With PBEsol, we obtain for orthorhombic ordered Hf0.5Zr0.5O2 in Cmmm ((001) biaxial strain, ε = +0.5%) a hole mass (harmonic mean over directions) of 2.055 m_e.

Calculations on orthorhombic Sn2GeSiN4 in Pmc21 with LDA (remark: doubtful) yield a hole mass (harmonic mean over directions) of 0.423 m_e.

Calculations on monoclinic W2Mo2S7Se in Pm ((001) biaxial strain, ε = -2.4%) with r²SCAN+D3(BJ) yield a hole mass (harmonic mean over directions) of 0.856 m_e, an energy relative to the unstrained cell of 20.45 meV/atom and a mean in-plane stress, positive in tension of -7.624 GPa.

Calculations on monoclinic ordered Sn0.5Si0.5O2 in P2 with PBEsol yield a hole mass (harmonic mean over directions) of 5.334 m_e.

With rev-vdW-DF2, we obtain for orthorhombic WMo3S6Te2 in Imm2 ((010) biaxial strain, ε = +1.5%) (remark: doubtful: the gap is so narrow that the bands may be inverted) a hole mass (harmonic mean over directions) of 2.293 m_e.

With optB88-vdW, we obtain for anatase-type SnO2 in I41/amd (remark: doubtful) a hole mass (harmonic mean over directions) of 4.707 m_e.

Calculations on PbSi2N4 in P21/m with optB88-vdW yield a hole mass (harmonic mean over directions) of 1.393 m_e.

With WC, we obtain for tetragonal RbLaAu4O8 in I-4 (-3.6% biaxial (001) strain at constant perpendicular cell length) (remark: doubtful) a hole mass (harmonic mean over directions) of 3.613 m_e.

With r2SCAN, we obtain for BaSrPbSnO6 in P3m1 a hole mass (harmonic mean over directions) of 2.485 m_e.

With PBEsol, we obtain for orthorhombic Sr2ZrHfO6 in Amm2 (remark: doubtful) a hole mass (harmonic mean over directions) of 1.314 m_e.

With PBEsol, we obtain for cubic ordered Si0.875Ge0.125 in P-43m (+2.4% biaxial (001) strain at constant perpendicular cell length) (remark: doubtful: the gap is so narrow that the bands may be inverted) a hole mass (harmonic mean over directions) of 0.197 m_e.

Calculations on monoclinic Cs3Bi7Se12 in Cm with r2SCAN yield a hole mass (harmonic mean over directions) of 0.318 m_e.

With PBEsol, we obtain for HfZr2TiO8 in P2 (remark: doubtful) a hole mass (harmonic mean over directions) of 2.939 m_e.

Calculations on tetragonal SI2 in P42/mnm with rSCAN yield a hole mass (harmonic mean over directions) of 1.111 m_e.

Calculations on monoclinic GaScO3 in C2/m with LDA yield a hole mass (harmonic mean over directions) of 1.926 m_e.

With r²SCAN+rVV10, we obtain for BiBr in C2/m (on the lattice of BiI) a hole mass (harmonic mean over directions) of 0.812 m_e.

Calculations on AlB5N3P3 in Cm (-2.4% biaxial strain in the (001) plane) with GFN1-xTB (tight binding) (remark: doubtful) yield a hole mass (harmonic mean over directions) of 0.504 m_e.

Calculations on Ruddlesden–Popper Sr3Ti2O7 with AM05 yield a hole mass (harmonic mean over directions) of 1.374 m_e.

With LDA, we obtain for Pb3ZrTi2O9 in P4/mmm a hole mass (harmonic mean over directions) of 0.407 m_e.

Calculations on HfTiO4 in P21 with LDA (remark: doubtful) yield a hole mass (harmonic mean over directions) of 3.101 m_e.

Calculations on monoclinic InGa3Al2N6 in Cm with PBE yield a hole mass (harmonic mean over directions) of 0.565 m_e, a shear modulus (Hill average) of 95.41 GPa, a Young's modulus (Hill average) of 240.8 GPa, a Poisson's ratio (Hill average) of 0.262 and a Vickers hardness (empirical estimate) of 14.41 GPa.

Calculations on cubic Mg2HfSnO6 in Fm-3m (at 4.5 GPa) with PBE (remark: doubtful) yield a hole mass (harmonic mean over directions) of 1.490 m_e.

Calculations on tetragonal InGaAl2N4 in P-42m with GLLB-SC yield a hole mass (harmonic mean over directions) of 0.552 m_e.

Calculations on GeSi11 in Pmm2 (+2% uniaxial strain along [010]) with PBEsol (remark: doubtful: the gap is so narrow that the bands may be inverted) yield a hole mass (harmonic mean over directions) of 0.211 m_e.

With PBEsol, we obtain for Pb3S2Se in Cmcm a hole mass (harmonic mean over directions) of 0.129 m_e.

With rev-vdW-DF2, we obtain for tetragonal YOCl in P4/nmm a hole mass (harmonic mean over directions) of 0.945 m_e.

With PBEsol, we obtain for tetragonal SrTiO3 in I4/mcm (+1.5% uniaxial strain along [001]) (remark: doubtful) a hole mass (harmonic mean over directions) of 1.597 m_e.

With GLLB-SC, we obtain for delafossite CuYO2 in R-3m (remark: doubtful) a hole mass (harmonic mean over directions) of 3.308 m_e.

With r2SCAN, we obtain for monoclinic Na2LaYO4 in C2/m (-1% strain applied along the [100] axis) a hole mass (harmonic mean over directions) of 1.518 m_e, an energy relative to the unstrained cell of 0.427 meV/atom and a uniaxial stress, positive in tension of -0.920 GPa.

Calculations on cubic TiSiO4 in F-43m (at 2 GPa) with WC (remark: doubtful) yield a hole mass (harmonic mean over directions) of 1.631 m_e.

Calculations on Mo3WSe8 in Imm2 with PBE+D3(BJ) yield a hole mass (harmonic mean over directions) of 0.926 m_e.

Calculations on cubic perovskite CaSnO3 in Pm-3m with LDA (VWN) (remark: doubtful) yield a hole mass (harmonic mean over directions) of 1.010 m_e.